First-principles data

Co-Ni-Pt compound Co2Ni2Pt (I4/mmm) by r2SCAN → shear modulus of elasticity 103 GPa, Young's modulus E 269 GPa
KTh2Si6N11 (P4bm) by r2SCAN → shear modulus of elasticity 92 GPa, Young's modulus E 230 GPa
potassium bismuth indium sulfide K3Bi2InS6 (C2/m) by r2SCAN+rVV10 → shear modulus of elasticity 27 GPa, Young's modulus E 67 GPa
copper tantalum oxide CuTa3O8 (P-62m) by r2SCAN → shear modulus of elasticity 60 GPa, Young's modulus E 167 GPa
K8Ba4Y4Se11SI3Br (Pm) by r2SCAN → shear modulus of elasticity 19 GPa, Young's modulus E 46 GPa
potassium barium osmium oxide K2BaOs4O12 (R-3) by r2SCAN+rVV10 → shear modulus of elasticity 34 GPa, Young's modulus E 90 GPa
potassium hydride K2H (P-3m1) by r2SCAN → shear modulus of elasticity 3 GPa, Young's modulus E 8 GPa
zirconium oxide Zr2O3 (Pmc21) by PBEsol → shear modulus of elasticity 131 GPa, Young's modulus E 333 GPa